First-principles data

Calculations on PdCs₂H₄(100) (P4₂/mnm, no. 136) (9.2 Å thick layer) with WC yield a surface energy of 0.19 J/m².
Calculations on a neutral Zr vacancy in ZrNb2MoN4 (P3m1) (32-atom cell) with MS1 yield a density of states within about 0.4 eV of the Fermi level of 0.229 states/eV per atom.